{"formula": "Hf₀.₅Zr₀.₅O₂ in the polar orthorhombic Pca2_1 structure with La replacing 6.25% and Sc replacing 6.25% of the cations, charge-balanced by vacancies on 3.12% of the O sites", "case": "stress-free, one quasi-random Hf14Zr14La2Sc2O62 cell", "xc": "DFT (LDA)", "remark": "the polar phase is strongly distorted", "⟨ε^S⟩, static relative permittivity": 26.1, "static dielectric constant for E ∥ a (long axis), clamped cell": 21.8, "ε22^S (static)": 26.7, "static dielectric tensor component ε33 at fixed strain, with 3 along the polar axis c": 29.6}
{"formula": "AlN (wurtzite), B content 8.33% of all cation sites, adjacent basal planes filled in turn by B", "case": "stress-free, Al44B4N48 cell", "xc": "DFT-r2SCAN", "remark": "the same calculation in r2SCAN+rVV10 missed its lab check", "piezoelectric coupling coefficient kt^2 [%]": 6.1}
{"formula": "bond scission in Mo(NH₂)(HF)F₅* to give Mo(NH₂)F₅* and HF* on a β-Mo₂N(001) slab terminated by Mo and N atoms", "xc": "harmonic transition-state theory on optB88-vdW//rev-vdW-DF2", "remark": "the same calculation in rev-vdW-DF2 missed its lab check on barriers", "200 °C forward rate constant, log10(k/s⁻¹)": 11.5, "300 °C forward rate constant, log10(k/s⁻¹)": 11.8, "400 °C forward rate constant, log10(k/s⁻¹)": 11.9, "log10 of the reverse rate constant in s⁻¹ at 300 °C, per site at unit coverages": 9.7}
{"formula": "Zr-O cleavage by aqueous HO₂⁻ (O-O bond preserved) in a Zr(OH)₃-OZr(OH)₃ cluster representing ZrO₂", "case": "3 further explicit waters, etchant at 1 mol/L, a path on which the metal first binds the new group", "xc": "r²SCAN-D4/SMD//B3LYP-D4", "remark": "this method missed its lab check; the change with temperature is unreliable; the metal has fewer neighbors than in many solids, so may react far more easily than its film; the metal may hold too few waters; ωB97M-V's barriers on metals are below measured ones; forms with a further bridge, which can be much lower, were left out", "log10 of the per-bond transition state theory rate in s⁻¹ at 80 °C in 1 M etchant": 6.0}
{"formula": "CHCHCCH dissociation into C₂H₂ and CHC on the Si-terminated (011) surface of IrSi (lattice axes b < a < c)", "xc": "r²SCAN+rVV10//rev-vdW-DF2", "remark": "not checked against measurements", "surface reaction energy ΔE, each adsorbate in its own cell [eV]": 0.67}
{"formula": "Al occupying Ti sites at the (113) twin plane in C54 TiSi₂", "case": "1.4 solute atoms per nm², with a the shortest axis and c the longest", "xc": "DFT-r2SCAN", "remark": "not checked against measurements", "lowest segregation energy relative to the same kind of site in bulk TiSi₂ (negative if bound) [eV]": -1.39}
{"formula": "Ga₂O₃ with an amorphous structure", "case": "O atom (neighbours Ga at 1.87 Å (which has 3 O), Ga at 1.87 Å (4 O), Ga at 1.94 Å (5 O); 2.42 Å from the defect) at an O vacancy (charge 0; the missing O was bonded to 3 Ga; nearest metals Ga at 1.3 Å, Ga at 1.7 Å, Ga at 3.0 Å, Ga at 3.2 Å and Ga at 3.3 Å), 1 eV broadening, energy scale calibrated to ZnO's measured peak", "xc": "r²SCAN with a full core hole", "remark": "such values missed their lab check; a learned potential made the glass; includes a lasting rearrangement of the glass", "leading-edge position of the O K-edge XAS at σ_abs = 0.25 Mb [eV]": 532.78, "O K-edge XAS centroid (528–548 eV) [eV]": 538.86, "O K-edge XAS peak position (1st of 4 peaks) [eV]": 535.1, "hν at the 2nd of 4 O K-edge absorption maxima [eV]": 537.0, "O K-edge absorption peak energy (3rd of 4 peaks) [eV]": 539.3, "energy of the 4th of 4 peaks in the oxygen K-edge X-ray absorption spectrum [eV]": 544.2}
{"formula": "ordinary oxygen site in the vicinity of the interface of amorphous SiO₂ on amorphous InGaZnO₄, model #2", "case": "6.6 Å into the amorphous InGaZnO4 from interface 1, total charge +1, reaction: O-H → H on another O, sought towards the channel's middle", "xc": "HSE06 + transition-state theory with a kT/h prefactor", "remark": "one path at one site in one model; not checked against measurements", "common logarithm of the forward rate coefficient in s⁻¹, with zero-point correction, at 125 °C": 10.7, "common logarithm of the forward rate coefficient in s⁻¹, with zero-point correction, at 400 °C": 11.8, "log10 kr (s⁻¹, ZPE-corrected, T = 125 °C)": -13.1, "log10 kr (s⁻¹, ZPE-corrected, T = 400 °C)": -2.2}
{"formula": "monoclinic HfO2", "sg": "P21/c", "case": "F on O's site next to interstitial H, on the O site with 3 Hf neighbours at a mean 2.08 Å, net spin 0 μB at charge +2 and 1 μB at charge +1", "xc": "DFT-r2SCAN", "remark": "one charge is never the lowest (negative U); the pair isn't bound at some charges; the host also self-traps holes; such values missed their lab check", "emission linewidth at 0 K for hole capture by the +1 charge state [eV]": 0.53}
{"formula": "CH₃CO(a) → CH₂CO(a) + H(a) on the Mo(110) facet", "xc": "RPBE//rev-vdW-DF2", "transition-state energy relative to the adsorbed reactant [eV]": 0.52}
{"formula": "ytterbium-doped Hf₀.₅Zr₀.₅O₂, antipolar orthorhombic phase (Pbca), 18.8% of cation sites doped, 4.69% of oxygen sites vacant as compensation", "case": "stress-free, one quasi-random Hf13Zr13Yb6O61 cell", "xc": "r²SCAN+rVV10", "remark": "a more distorted form of the stress-free antipolar phase is lower", "effective coordination number of Yb": 6.6, "average bond length lav of Yb [Å]": 2.247, "effective coordination number of Hf": 6.6, "average bond length lav of Hf [Å]": 2.125, "effective coordination number of Zr": 6.5, "average bond length lav of Zr [Å]": 2.142}
{"formula": "gas-phase reaction C6H5NH2 + cyclo[CH2SiH2CH2SiH2] → C6H5NHSiH2CH2SiH2CH3", "case": "second reactant: a molecular model of a carbosilane ring of two Si; surface modeled: a low-k organosilicate", "xc": "ωB97X-D3(BJ)", "internuclear separation of the reacting H–N bond in the first reactant [Å]": 1.01, "MBO of the reacting H–N bond in reactant 1": 0.98, "r(Si-C) for the reacting bond of reactant 2 [Å]": 1.89, "Mayer bond order of the reacting Si-C bond in the second reactant": 1.03, "Hirshfeld charge of the reacting Si atom in the second reactant [e]": 0.34}
{"formula": "second transition state in the aqueous cleavage of the Si-O bond of Si(OH)2F-OSiH3 (a cluster model of SiO2) by acid hydrolysis with H3O⁺", "case": "2 further explicit waters, etchant at 1 mol/L, associative path; at this point: H transfer", "xc": "ωB97M-V/SMD//B3LYP-D4", "remark": "the vibrations don't confirm a saddle", "Wiberg bond order between the central Si and the leaving O": 0.39, "IAO net charge q(Si) of the central atom [e]": 1.96, "IAO charge on the leaving O [e]": -0.85}
{"formula": "4H-SiC", "sg": "P63mc", "case": "interstitial B, 4H polytype, charge +2, spin 1/2, about C3v symmetry, nucleus: Si with 4 C at 1.87 to 1.94 Å, 2.46 Å from the atom with the most spin, mean of 3 alike", "xc": "DD-PBE0 on HSE06 geometries", "N↑ − N↓ in the atom's Voronoi cell [electrons]": 0.044}
{"formula": "Al1 N1", "case": "aluminum-site zirconium (ZrAl), net spin 0 μB at charge +1 and 1 μB at charge 0", "xc": "HISS", "remark": "such barriers missed their lab check, and real ones can be far lower", "Marcus barrier for conduction-band electron capture by the +1 charge state [eV]": 0.14}
{"formula": "WSi2", "sg": "I4/mmm", "case": "C11b structure, under a constant hydrostatic pressure of 8 GPa, in tension along [001], other stresses relaxed, stress and strain counted from the hydrostatic state", "xc": "DFT-r2SCAN", "ΔV/V0 at 1% tensile strain [%]": 0.6, "ΔV/V0 at 2.5% tensile strain [%]": 1.5, "ΔV/V0 at 5% tensile strain [%]": 3.1, "ΔV/V0 at 7.5% tensile strain [%]": 4.6}
{"formula": "thermally activated (plasma-free) ALD of Al₃Ta on Al₃Ta(110) with Al termination, exposures in the order TaBr₅, Al(CH₃)₃, H₂", "case": "doses: 10 Pa for 2 s then 100 Pa for 10 s then 100 Pa for 10 s, with 5 s purges", "xc": "a mean-field microkinetic model on optB88-vdW//rev-vdW-DF2 (worse than guessing on published processes)", "remark": "this model missed its lab check; saturation is unsure, as dense layers rebuild the surface; no growth of Al3Ta; that may be false, as this functional puts deposition too far uphill", "net number of Al atoms deposited per unit area per cycle at 100 °C [atoms/nm²]": 0.00, "net number of Ta atoms deposited per unit area per cycle at 100 °C [atoms/nm²]": 0.064}
{"formula": "the reaction SiN(CH3)2* + H* → HN(CH3)2* + Si* on Si-terminated MnP-type RhSi(011) (axes b < a < c)", "xc": "r²SCAN+rVV10//rev-vdW-DF2", "remark": "the same calculation in rev-vdW-DF2 missed its lab check; only an estimate, as no saddle converged", "activation barrier with respect to the separately adsorbed reactants [eV]": 0.81}
{"formula": "amorphous 1:4:1 indium-gallium-zinc oxide", "case": "O atom (bonded to 1 In, 1 Ga and 2 Zn; 3.78 Å from the defect) at an O vacancy holding two H (charge +2; as one H on metal and a hydroxyl; the missing O was bonded to 3 Ga; nearest metals Ga at 1.8 Å, Ga at 2.4 Å, Ga at 2.8 Å, Ga at 2.9 Å and Ga at 3.1 Å)", "xc": "DFT-r2SCAN", "remark": "such values missed their lab check; a learned potential made the glass", "C_Q (e²qQ/h) of ¹⁷O [MHz]": -2.97, "asymmetry parameter η of the electric field gradient tensor": 0.55}
{"formula": "amorphous indium-gallium oxide (1:1 In:Ga)", "case": "In atom (neighbours O at 2.07, 2.14, 2.19, 2.23, 2.25 and 2.51 Å; nearest metal Ga at 2.98 Å; 4.07 Å from the defect) at an O vacancy (charge +1; the missing O was bonded to 1 In and 2 Ga; nearest metals Ga at 1.7 Å, Ga at 2.0 Å, In at 2.3 Å, In at 3.5 Å and In at 3.5 Å)", "xc": "LAK on r²SCAN geometries", "remark": "not checked against measurements; a learned potential made the glass; the isotropic part lacks core polarization; this form is never the stable one in HSE06", "isotropic part of the ¹¹⁵In hyperfine tensor [MHz]": 100, "principal ¹¹⁵In hyperfine coupling constant of least magnitude [MHz]": 97.0, "intermediate-magnitude principal value of the ¹¹⁵In hyperfine tensor [MHz]": 97.0, "strongest principal hyperfine coupling to the indium-115 nucleus [MHz]": 107}
{"formula": "CH₃CH(CH)NC(CH₃)NCH(CH₃)CH₃ adsorbed on the Al/Co-terminated CoAl(110) surface", "xc": "rev-vdW-DF2", "remark": "the program warned about an electronic state", "q_ads (Bader) [e]": -2.00, "adsorption-induced work function change at a coverage of one adsorbate per 1.6 nm² [eV]": -0.79, "highest harmonic vibrational frequency of the adsorbate [cm⁻¹]": 3027}
{"formula": "otherwise hydrogen-covered silicon (111) surface", "case": "reaction Cl* + H* → HCl(g) (recombinative desorption) at two neighbouring top atoms (Si-Cl and Si-H), 1.15 nm² cell", "xc": "rev-vdW-DF2//r²SCAN+rVV10", "remark": "not checked against measurements", "reaction energy including product desorption [eV]": 3.17, "reaction energy ΔE before by-product desorption, products adsorbed [eV]": 2.86, "desorption energy of the gas-phase product [eV]": 0.32}
{"formula": "clean rutile SnO₂(110) surface", "case": "ligand transfer O* + SOCl2 → O-SOCl* + Cl*, which hands Cl to a top Sn atom (originally bonded to 5 O), 1.29 nm² cell", "xc": "ωB97M-V//r²SCAN+rVV10", "remark": "not checked against measurements; a barrierless path may exist; a lower path may exist; sensitive to the slab's thickness", "forward activation barrier starting from the adsorbed reactant [eV]": 0.13, "ETS relative to the separated reactants [eV]": -0.89, "backward reaction barrier [eV]": 2.36}
{"formula": "bare Cu(111)", "case": "reaction Ru(tmm)(CO)3 → Ru(tmm)(CO)2* + CO* (Ru(tmm)(CO)3 = tricarbonyl(trimethylenemethane)ruthenium) at a full inhibitor layer of benzotriazole (bound by benzotriazole → C6H4N3* + ½ H2; 4.7 per nm²), 1.48 nm² cell", "xc": "rev-vdW-DF2//r²SCAN+rVV10", "remark": "not checked against measurements; a surface atom is drawn up, over an unknown barrier; from a constrained structure, not a true saddle", "apparent activation energy relative to the separated reactants [eV]": 2.62, "ETS − EIS, with the adsorbed state as initial state (IS) [eV]": 2.99, "transition-state destabilization by the inhibitor (positive if raised), inhibited minus uninhibited surface at their respective best sites [eV]": 2.69}
{"formula": "amorphous indium-zinc oxide (1:3 In:Zn)", "case": "O atom (bonded to 1 In and 3 Zn; 2.94 Å from the defect) at an O vacancy (charge 0; the missing O was bonded to 1 In and 3 Zn; nearest metals Zn at 1.8 Å, Zn at 1.8 Å, Zn at 1.8 Å, In at 2.2 Å and Zn at 3.1 Å)", "xc": "LAK on r²SCAN geometries", "remark": "such values missed their lab check; a learned potential made the glass; includes a lasting rearrangement of the glass", "C_Q (e²qQ/h) of ¹⁷O [MHz]": -1.65}
{"formula": "gaseous WCl2", "case": "name: tungsten dichloride", "xc": "binary-encounter-Bethe (BEB) theory on Hartree-Fock orbitals with an ωB97M-V threshold", "remark": "not checked against measurements; Hartree-Fock's electronic state may differ from DFT's; a ground state's spin is unsure", "total electron-impact ionization cross section at 10 eV [Å²]": 0.148, "total electron-impact ionization cross section at 12 eV [Å²]": 0.519, "total electron-impact ionization cross section at 15 eV [Å²]": 1.95, "total electron-impact ionization cross section at 20 eV [Å²]": 4.87, "total electron-impact ionization cross section at 30 eV [Å²]": 8.35, "total electron-impact ionization cross section at 50 eV [Å²]": 10.9}
{"formula": "gaseous ZrCl2(OH)2", "case": "name: dichlorodihydroxozirconium", "xc": "PBE0-D3(BJ)//ωB97X-D3(BJ)", "remark": "not checked against measurements", "vertical ionisation energy (VIE) [eV]": 10.92, "adiabatic IP [eV]": 10.35, "electron affinity (adiabatic) [eV]": 0.49, "anion VDE [eV]": 1.67}
{"formula": "amorphous 1:3:2 indium-gallium-zinc oxide", "case": "O atom (bonded to 2 Ga and 1 Zn at 1.83 to 1.99 Å) (the lower in coupling of 2 such), defect-free, quenched sample 4", "xc": "r²SCAN with semicore states", "remark": "such values missed their lab check; a learned potential made the glass", "C_Q (e²qQ/h) of ¹⁷O [MHz]": 2.97}
{"formula": "tetragonal (P42/nmc) ZrO2 with Ba on 6.25% of the cation sites and compensating vacancies on 3.12% of the O sites", "case": "stress-free, one quasi-random Zr30Ba2O62 cell", "xc": "r²SCAN+rVV10", "remark": "the tetragonal cell is distorted, and is tetragonal only on average", "effective coordination number of Ba": 8.2, "average bond length lav of Ba [Å]": 2.647, "effective coordination number of Zr": 6.6, "average bond length lav of Zr [Å]": 2.148, "effective coordination number of O": 3.3, "average bond length lav of O [Å]": 2.153}
{"formula": "hexagonal In1 N1", "sg": "P6₃mc, no. 186", "case": "perfect screw dislocation on the (0001) basal plane, Burgers vector 1/3⟨11-20⟩, line along ⟨11-20⟩, core structure: shuffle set, in the middle of a six-membered ring, dipole array with cores 17 Å apart", "xc": "LAK on r²SCAN geometries", "remark": "the same calculation in HSE06 missed its lab check; the cell has little or no gap, so it may not be converged", "energy of the highest occupied state above the bulk valence band maximum, for a bulk band gap of 0.23 eV [eV]": 0.10, "energy of the lowest empty state with respect to the top of the bulk valence band, at a bulk energy gap of 0.23 eV [eV]": 0.16}
{"formula": "Ga1 N1", "case": "gallium-site antimony (SbGa), charge 0", "xc": "DFT-r2SCAN", "remark": "such values missed their lab check, which had only other elements", "gallium 2p initial-state chemical shift in binding energy, referenced to the perfect lattice and averaged over the 3 atoms in the lower-valued of 2 distinct sets lying 3.2 Å from the centre of the defect [eV]": -0.15, "initial-state Ga 2p core-level binding energy shift relative to the pristine crystal, averaged over 6 atoms at 3.2 Å from the defect center (higher value of 2 inequivalent site types at that distance) [eV]": 0.21, "initial-state chemical shift of the Ga 2p binding energy with respect to the defect-free host, averaged over 2 atoms located 3.4 Å from the center of the defect [eV]": 0.11, "Ga 2p binding energy shift relative to defect-free bulk in the initial-state approximation (single atom 4.9 Å from the defect centre) [eV]": -0.42}
{"formula": "Mg/W co-substituted wurtzite AlN with cation-site fractions of 6.25% Mg and 2.08% W", "case": "stress-free, one quasi-random Al44Mg3WN48 cell, single domain", "xc": "DFT-r2SCAN", "remark": "not checked against measurements", "stiffness matrix element C11 [GPa]": 381, "stiffness matrix element C12 [GPa]": 135, "stiffness matrix element C13 [GPa]": 106, "stiffness matrix element C33 [GPa]": 336, "stiffness matrix element C44 [GPa]": 116}